Computed values

With DFT-LDA, we obtain for Zn substituting for Co in CoCuGa$_{3}$ (space group P3m1, No. 156) (1-in-6 replacement) a density of states within about 0.4 eV of the Fermi energy of 0.310 states/eV per atom.
With DFT (PBE), we obtain for F substituting for O in rutile-type IrO$_{2}$ (1-in-16 replacement) a density of states within about 0.4 eV of the Fermi energy of 0.483 states/eV per atom.
Calculations on a neutral Hf vacancy in HfZr3CN3 (space group Pmmm) (32-atom cell) with DFT (PBEsol) yield a density of states within about 0.4 eV of the Fermi energy of 0.232 states/eV per atom.
With DFT (PBEsol), we obtain for the neutral Al self-interstitial in ordered Sr$_{0.5}$Ca$_{0.5}$ZrAl$_{4}$ (space group Cm, No. 8) (36-atom host supercell) a density of states within about 0.4 eV of the Fermi energy of 0.426 states/eV per atom.
With revTPSS, we obtain for vanadium substituting for Mn in B$_{2}$Mn (space group P6/mmm, No. 191) (1-in-8 replacement) a density of states within about 0.4 eV of the Fermi energy of 0.303 states/eV per atom, a degree of spin polarisation around E$_{F}$ of -23.69 %, a total spin moment m$_{s}$ of the cell of 1.431 μ_B and a maximum site-projected spin moment of 2.336 μ_B.
Calculations on hexagonal close-packed Zn with revPBE+D3(BJ) yield a density of states within about 0.4 eV of the Fermi energy of 0.207 states/eV per atom.
With GFN1-xTB (tight binding), we obtain for a 2D form of Se$_{2}$Ti a density of states within about 0.4 eV of the Fermi energy of 0.923 states/eV per atom.
With DFT (PBE), we obtain for a neutral C vacancy in La3InC (space group Pm-3m) (40-atom cell) a density of states within about 0.4 eV of the Fermi energy of 0.774 states/eV per atom.
Calculations on PdSi$_{4}$TiZr$_{2}$ (space group Pm, No. 6) with rSCAN yield a density of states within about 0.4 eV of the Fermi energy of 0.522 states/eV per atom.
Calculations on Sb substituting for Se (site 4 of 5) in ordered Hf$_{0.2}$Ti$_{0.8}$Se$_{2}$ (space group P-3m1, No. 164) (Sb doping level: 10%) with DFT-LDA yield a density of states within about 0.4 eV of the Fermi energy of 0.371 states/eV per atom.
With DFT (PBE), we obtain for C$_{3}$NbTaTi (space group I4mm, No. 107) a density of states within about 0.4 eV of the Fermi energy of 0.331 states/eV per atom.
With LAK, we obtain for Ni$_{3}$PtSi$_{4}$ (space group Pm, No. 6) a density of states within about 0.4 eV of the Fermi energy of 0.269 states/eV per atom.
Calculations on Mo$_{2}$NbO$_{8}$V (space group Pmmm, No. 47) with DFT (PBEsol) (remark: doubtful) yield a density of states within about 0.4 eV of the Fermi energy of 0.569 states/eV per atom.
Calculations on Ti substituting for W in MoN$_{3}$W$_{2}$ (space group P-6m2, No. 187) (1-in-8 replacement) with DFT (PBEsol) yield a density of states within about 0.4 eV of the Fermi energy of 0.432 states/eV per atom.
Calculations on a neutral vacant Nb site in Cr3Si-type Nb$_{3}$Pt (32-atom host supercell) with DFT (PBEsol) (remark: doubtful) yield a density of states within about 0.4 eV of the Fermi energy of 0.966 states/eV per atom.
With DFT (PBEsol), we obtain for Al$_{6}$Co$_{2}$Cu$_{3}$Rh (space group Cmmm, No. 65) a density of states within about 0.4 eV of the Fermi energy of 0.456 states/eV per atom and a degree of spin polarisation around E$_{F}$ of -4.80 %.